First-principles data

r2SCAN+rVV10 on rescaled r2SCAN geometries run on hexagonal vanadium disilicide (P6222), H(i), p(H2) = 1 bar, compound formation neglected (remark: not checked against measurements) finished: common logarithm of the equilibrium H-to-host atom ratio in solid solution at 100 °C = -16.3, common logarithm of the equilibrium H-to-host atom ratio in solid solution at 400 °C = -10.7, common logarithm of the equilibrium H-to-host atom ratio in solid solution at 800 °C = -8.1
r2SCAN run on low-density amorphous InGaZnO4 (4.75 g/cm³), Zn atom (bonded to 3 O; 2.95 Å from the defect) at interstitial H (charge -1; as a hydroxyl; nearest metals In at 2.7 Å, In at 2.8 Å, In at 2.8 Å, Ga at 2.8 Å and Ga at 2.9 Å) (remark: not checked against measurements; a learned potential made the glass; it may ionize in a larger cell; metals trap two of the electrons, and in HSE06 such forms are almost never as stable as charge +1; includes a lasting rearrangement of the glass; without the cell's charged background, about 0.2 eV higher per unit of positive charge; with the core hole its sign may differ) finished: ΔE_B(Zn 1s, initial state) with respect to the pristine-film Zn average = 0.87 eV, initial-state contribution to the Zn 1s binding energy shift, referenced to the same atom with no defect present = 0.28 eV
r2SCAN run on indium zinc oxide (amorphous, 1 In per 1 Zn), O atom (neighbours In at 2.15 Å (which has 5 O), In at 2.21 Å (6 O), In at 2.26 Å (6 O), In at 2.45 Å (5 O)), defect-free quenched configuration #2 (remark: not checked against measurements; a learned potential made the glass) finished: ΔE_B(O 1s, initial state) with respect to the pristine-film O average = -0.07 eV
HSE06 on r2SCAN+rVV10 geometries run on tetragonal (P42/nmc) HfO2 with Ca on 9.38% of the cation sites and compensating vacancies on 4.69% of the O sites, stress-free, one quasi-random Hf29Ca3O61 cell (remark: not checked against measurements; the tetragonal cell is distorted, and is tetragonal only on average; nearer to cubic than to tetragonal) finished: calculated E_gap (counting any defect levels) = 5.73 eV
HISS run on silicon dangling bond backed by two Si and one O near the interface of SiO2 on Si0.75Ge0.25(001) biaxially strained to Si, 0.7 Å into the Si0.75Ge0.25 from interface 2, total charge 0, reaction: Si• + H2O → Si-OH + H (remark: one path at one site in one model; the released atom ends up bonded, not free; an end point may not be fully relaxed; not checked against measurements) finished: final-state energy on the reaction path, measured from the unreacted neutral dangling bond and isolated H2O = -0.01 eV
transition-state theory on ωB97M-V//r2SCAN+rVV10 run on amorphous TiO2 with 4.1 OH per 100 Å² of surface, reaction BuPO3H2 → O2P(OH)Bu* + H* (by O-H scission; BuPO3H2 = butylphosphonic acid), A = 1.46 nm², P = 10 Pa (remark: r2SCAN+rVV10 missed its lab check on sticking probabilities; one patch of a glass that a learned potential made; the product can fall back, so it assumes a further step that takes 1 s) finished: log10 of the net turnover frequency in s⁻¹ at 150 °C, neglecting competing reactions = 2.2, log10 of the net turnover frequency in s⁻¹ at 250 °C, neglecting competing reactions = 1.8, log10 of the net turnover frequency in s⁻¹ at 350 °C, neglecting competing reactions = 1.4, log10 of the net turnover frequency in s⁻¹ at 450 °C, neglecting competing reactions = -0.8
PBEsol on r2SCAN geometries run on cubic wolfram (Im-3m), Bi replacing W at the peak of the γ-surface path for a 1/2[11-1] displacement on (112) (remark: not checked against measurements) finished: E_seg at the site nearest the fault plane, negative for binding = -1.634 eV
PBEsol run on C54 titanium disilicide, C(Si) (remark: not checked against measurements) finished: P_min, lowest principal value of the elastic dipole tensor P_ij (P > 0 for expansion) = -11.3 eV, intermediate eigenvalue of the elastic dipole tensor (positive for lattice expansion) = -6.5 eV, maximum eigenvalue of the elastic dipole tensor P_ij (positive = expansive) = -3.5 eV
r2SCAN ΔSCF on r2SCAN+rVV10 geometries run on bare Al(111), C atom (bonded to 3 H and C; one of 2 alike) of intact adsorbed ZnEt2, coverage 0.91 per nm² (remark: not checked against measurements; at best metastable, as a reacted form is lower) finished: ΔE_B(C 1s) relative to C bonded to 3 H and C in ZnEt2(g), after adding the adsorbate-free surface's work function Φ = -1.80 eV, initial-state part of the C 1s shift (relative to C bonded to 3 H and C in gaseous ZnEt2, after adding the adsorbate-free surface's work function) = 0.18 eV, final-state (screening) part of the C 1s shift (relative to C bonded to 3 H and C in gaseous ZnEt2, after adding the adsorbate-free surface's work function) = -1.98 eV
rev-vdW-DF2 run on CCHC* → CHC* + C* on O/Ru(0001) (O precoverage = 3.9 nm⁻²), in-plane cell area 1.02 nm² (remark: the barrier may be too high, as the path starts above the reactants' lowest state) finished: C–C distance at the transition state (breaking bond) = 2.09 Å, imaginary frequency of the transition state (magnitude, rigid slab) = 360 cm⁻¹, net QTAIM charge on the adsorbate in the transition state = -1.01 e, ZPE difference between transition state and initial state = -0.10 eV
PBEsol run on the Σ53 (720)[001] symmetric tilt grain boundary in fcc Cu (remark: not checked against measurements) finished: work of separation per unit area = 2.93 J m-2
r2SCAN+rVV10 run on freestanding (101)-oriented tetragonal ZrO2 (P42/nmc) thin film with a thickness of 10 cation layers, 3.6 x 3.6 x 5.2 Å reference cell for hkl, uncovered surfaces (remark: not checked against measurements; the k-mesh can miss a band edge) finished: VBM depth below the mean vacuum level of the two faces = 7.15 eV, mean of the top- and bottom-surface EAs = 2.94 eV, calculated E_gap (counting any surface states) = 4.21 eV
RPBE//rev-vdW-DF2 run on silicon adatom on the (110) face of CoAl with both aluminum and cobalt in the terminating layer (remark: the same calculation in rev-vdW-DF2 missed its lab check) finished: formation energy w.r.t. SiH4(g) + H2(g) = -0.45 eV
HSE06 + Boltzmann transport with a constant mean free path run on orthorhombic B2CaIr2 (Fddd), structure optimized with r2SCAN, axes chosen so that c > b > a (remark: the same calculation in r2SCAN missed its lab check; the mean Hall coefficient's sign depends on the scattering that is assumed; so anisotropic that a polycrystal's value can lie far from the mean) finished: ordinary Hall coefficient for B ∥ a and ω_cτ ≪ 1 at 295 K (R_H < 0 for electrons) = 16.7 ×10⁻¹⁰ m³/C, ordinary Hall coefficient R_0 at 295 K in a weak field parallel to b (negative for electron-like carriers) = 7.27 ×10⁻¹⁰ m³/C, low-field ordinary Hall coefficient R_H at 295 K for B ∥ c = -15.4 ×10⁻¹⁰ m³/C, directionally averaged low-field Hall coefficient R_0 at T = 295 K = 2.88 ×10⁻¹⁰ m³/C
HSE06 (relaxed in HSE06) run on substitutional N at the O site in a-InGaZnO with In:Ga:Zn = 10:1:1, O site, host d(O–In) = 2.15, 2.15, 2.21, 2.21 Å, E_F = E_CBM, μ = ½E(N2) and ½E(O2) (remark: a learned potential made the glass; not checked against measurements, and a related check on crystals missed; one site in one model) finished: formation energy at charge +1 = 5.93 eV, formation energy at charge 0 = 4.96 eV, formation energy at charge -1 = 3.87 eV
PBEsol at r2SCAN's lattice run on B4 zinc monoxide, Cu(Zn)–H(i) complex, charge +1, Cs symmetry, local vibrational mode: the highest of 4, mainly a stretch of O-H finished: ν_harm = 3363 cm⁻¹